Calculated properties

PBEsol predicts that the band of the C-H stretch of CH bonded to two C and Hf (10 modes per cell) at the reacting site before the step O-Hf(C5H5)2Cl* + H2O → O-Hf(C5H5)2(OH)* + HCl (earlier: HfCp2Cl2 binds at O-H and loses Cl as HCl) on α-cristobalite SiO₂(101) slab bearing 4.9 single silanols (≡Si-OH) per square nanometer of surface (simulation cell of 1.6 nm²) (remark: not checked against measurements) has an infrared band strength per cell for out-of-plane polarisation of 21 km/mol.